compound; space group; system; functional; remark; surface energy [J/m²]; experiment
ordered Mg0.6Zn0.4O; C2/m, no. 12; (1 0 0) facet, 8.7 Å thick film; rigid-ion Morse (force field); -; 2.78; -
ZrTiN2; P4/mmm; (110) surface, 6.7 Å film; DFT (PBE); -; 1.23; -
NaCl-type LiI; -; (1 1 0) facet, 4.3 Å thick film; DFT (PBE); -; 0.10; -
B3 ZnO; -; (1 1 0) facet, 4.8 Å thick film; PBEsol+D3; -; 1.63; -
rock-salt ScN; Fm-3m; (001) surface, 4.5 Å film; WC; -; 1.33; -
LaMn2Ge2; I4/mmm; (101) surface, 11.3 Å film; DFT (PBEsol); -; 1.65; -
beryllium tin phosphide (BeSnP2); I-42d, no. 122; (1 1 0) facet, 3.8 Å thick film; DFT (PBE); doubtful: it includes the strain energy of another functional's geometry; 0.80; -
CoAl; C2/m; (001) surface, 11.6 Å film; DFT (r2SCAN); doubtful: it includes the strain energy of another functional's geometry; 2.01; -
hexagonal WN; P-6m2, no. 187; (11-20) facet, 11.4 Å thick film; PET-OMAD-S (machine-learned potential); -; 1.86; -
CuPt-ordered In0.5Al0.5P; R3m, no. 160; (11-20) facet, 10.1 Å thick film; WC; doubtful: it includes the strain energy of another functional's geometry; 0.79; -
MoSi2-type Au2Al; I4/mmm; (001) surface, 4.4 Å film; DFT (r2SCAN); -; 1.19; -
α-Fe; -; (0 0 1) facet, 11.2 Å thick film; AM05; -; 3.27; Fe (Im-3m): mean surface energy 2 J/m²
zinc-blende GaBi; -; (1 1 0) facet, 17.9 Å thick film; DFT (PBE); doubtful: it includes the strain energy of another functional's geometry; 0.32; -
mercury zinc selenide (HgZn2Se3); Imm2, no. 44; (1 0 0) facet, 8.2 Å thick film; Stillinger-Weber (force field); -; 0.78; -
tetragonal SrHfO3; -; (1 0 0) facet, 5.8 Å thick film; DFT (PBE); -; 1.03; -
hcp Ru; P6_3/mmc, no. 194; (10-10) facet, 14.1 Å thick film; PET-MAD-S 1.6 (machine-learned potential); -; 3.04; -
hcp Pd; P6_3/mmc, no. 194; (10-10) facet, 14.1 Å thick film; DFT (r2SCAN); doubtful: it includes the strain energy of another functional's geometry; 1.55; Pd (fcc, Fm-3m): mean surface energy 2.1 J/m²
GaAl4P4As; R3m; (11-20) surface, 5.8 Å film; DFT (PBEsol); -; 0.98; -
ordered Mg0.4Zn0.6S; R3m, no. 160; (11-20) facet, 5.8 Å thick film; DFT (r2SCAN); doubtful: it includes the strain energy of another functional's geometry; 0.60; -
anti-CdI2-type Ti2O; P-3m1; (11-20) surface, 4.5 Å film; SevenNet-l3i5 (machine-learned potential); -; 1.31; -
RuB2; Pmmn; (100) surface, 7.1 Å film; DFT (PBEsol); -; 2.95; -
TaW2Ge2Si4; Cm, no. 8; (0 1 0) facet, 6.9 Å thick film; DFT (PBEsol); -; 2.28; -
FeSi-type AuBe; -; (0 0 1) facet, 9.3 Å thick film; PET-OMAD-S (machine-learned potential); -; 1.30; -
4H-Au; P63/mmc; (0001) surface, 7.2 Å film; DFT (PBE); -; 0.93; Au (Fm-3m): mean surface energy 1.41 J/m² (near melting point)